First-principles data

1. TaNbCN (R3m): PET-MAD-S 1.6 (machine-learned potential) total energy with respect to the R-3m configuration with 25% unlike-atom pairs -8.022 meV per atom